Formula	System	Method	Remark	Zn 1s binding energy shift in the initial-state approximation, relative to the Zn mean in the pristine film [eV]	Initial-state contribution to the Zn 1s binding energy shift, referenced to the same atom with no defect present [eV]
InGaZnO4 in the amorphous state	Zn atom (bonded to 4 O; 3.47 Å from the defect) at an O vacancy holding one H (charge +1; as H on metal; the missing O was bonded to 3 In and 1 Zn; nearest metals In at 2.1 Å, In at 2.3 Å, In at 2.4 Å, Zn at 2.4 Å and Zn at 3.0 Å)	r²SCAN	not checked against measurements; a learned potential made the glass; without the cell's charged background, about 0.2 eV higher per unit of positive charge; with the core hole its sign may differ	-0.50	0.01